orthorhombic CaSn₂O₃ [Pnma] (at 300 K) was studied in r²SCAN+rVV10, where its lattice thermal conductivity along the a axis equals 10 W/m·K, its κL along b equals 2.5 W/m·K and its κph ∥ c equals 5.5 W/m·K.
olivine-type CaYbInS₄ (at 600 K) was studied in r²SCAN+rVV10, where its lattice thermal conductivity along the a axis equals 1.2 W/m·K, its κL along b equals 2.0 W/m·K and its κph ∥ c equals 1.9 W/m·K.
monoclinic Mg(VO)₂(PO₄)₂ [P2₁/c] (at 300 K) was studied in r²SCAN+U, where its κ_lat equals 5.9 W/m·K, its lattice thermal conductivity without isotope scattering equals 5.9 W/m·K, its κL at 100 nm grain size equals 4.0 W/m·K, its lattice thermal diffusivity (D_lat) equals 2.5 mm²/s, its isochoric heat capacity per unit volume equals 2.38 MJ/(m³ K) and its heat-capacity-weighted mean anharmonic linewidth relative to frequency (%) equals 1.6.
YZnPO [R-3m] (at 600 K) was studied in DFT-r2SCAN, where its lattice thermal conductivity along the a axis equals 4.6 W/m·K, its κL along b equals 4.6 W/m·K and its κph ∥ c equals 2.9 W/m·K.
monoclinic NbVO₄ [P2/c] (at 600 K) was studied in r²SCAN+U, where its lattice thermal conductivity along the a axis equals 5.3 W/m·K, its κL along b equals 3.9 W/m·K and its κph ∥ c equals 6.7 W/m·K.
rhombohedral CrMoF₆ [R3̄] (at 600 K) was studied in r²SCAN+U, where its lattice thermal conductivity along the a axis equals 4.7 W/m·K, its κL along b equals 4.7 W/m·K and its κph ∥ c equals 6.8 W/m·K.
Within r²SCAN+U, rhombohedral Co₂FeGeO₆ [R3] (at 600 K) is found to have a lattice thermal conductivity along the a axis of 7.4 W/m·K, a κL along b of 7.4 W/m·K and a κph ∥ c of 6.2 W/m·K.
M'-DyTaO₄ (at 300 K) was studied in DFT-r2SCAN, where its κ_lat equals 7.1 W/m·K, its lattice thermal conductivity without isotope scattering equals 7.1 W/m·K, its κL at 100 nm grain size equals 4.8 W/m·K, its lattice thermal diffusivity (D_lat) equals 2.8 mm²/s, its isochoric heat capacity per unit volume equals 2.58 MJ/(m³ K) and its heat-capacity-weighted mean anharmonic linewidth relative to frequency (%) equals 1.9.
Within r²SCAN+U, NiB4O7 [Cmcm] (at 600 K) is found to have a κ_lat of 15 W/m·K, a lattice thermal conductivity without isotope scattering of 15 W/m·K, a κL at 100 nm grain size of 10 W/m·K, a lattice thermal diffusivity (D_lat) of 3.4 mm²/s, an isochoric heat capacity per unit volume of 4.43 MJ/(m³ K) and a heat-capacity-weighted mean anharmonic linewidth relative to frequency (%) of 1.4.
Within DFT-r2SCAN, filled skutterudite ThRu₄P₁₂ (at 600 K) is found to have a κ_lat of 5.5 W/m·K, a lattice thermal conductivity without isotope scattering of 5.7 W/m·K, a κL at 100 nm grain size of 4.6 W/m·K, a lattice thermal diffusivity (D_lat) of 2.2 mm²/s, an isochoric heat capacity per unit volume of 2.56 MJ/(m³ K) and a heat-capacity-weighted mean anharmonic linewidth relative to frequency (%) of 0.87.
Within r²SCAN+rVV10, monoclinic BaP₃ [C2/m] (at 300 K) is found to have a lattice thermal conductivity along the a axis of 2.8 W/m·K, a κL along b of 2.5 W/m·K and a κph ∥ c of 3.3 W/m·K.
trigonal BiGeSbO₆ [P3̄1c] (at 600 K) was studied in DFT-r2SCAN, where its lattice thermal conductivity along the a axis equals 3.6 W/m·K, its κL along b equals 3.6 W/m·K and its κph ∥ c equals 2.7 W/m·K.